GaN(1-100) with an overlayer of SiO2, O atom (bonded to 3 Si at 1.79 to 1.85 Å; 4.3 Å from the defect's centre; 4.5 Å into the amorphous SiO2 from the interface) at an O vacancy (charge +2; 5.5 Å into the amorphous SiO2 from the interface) in a stack | PBEsol ΔSCF on HSE06 geometries (remark: atoms' shifts narrowly missed their lab check; one small model of the interface) | core-level O 1s binding-energy shift (relative to the mean line inside the amorphous SiO2 without the defect): 2.96 eV | initial-state part of the O 1s shift (relative to the mean line inside the amorphous SiO2 without the defect): 3.64 eV | final-state (screening) part of the O 1s shift (relative to the mean line inside the amorphous SiO2 without the defect): -0.68 eV
amorphous SiO2 between TiN(001) electrodes with 1.7 more O per nm², O atom (bonded to 1 Si at 1.62 Å and 1 Ti at 1.88 Å with an angle of 95°; bonded to the added Ti; 4.0 Å into the amorphous SiO2 from the electrode's outer plane) at Ti on Si's site (2.1 Å into the amorphous SiO2 from the electrode's outer plane) in a stack | PBEsol ΔSCF on r2SCAN geometries (remark: atoms' shifts narrowly missed their lab check; one small model of the interface) | core-level O 1s binding-energy shift (relative to the same atom without the defect): -2.00 eV | initial-state part of the O 1s shift (relative to the same atom without the defect): -0.95 eV | final-state (screening) part of the O 1s shift (relative to the same atom without the defect): -1.05 eV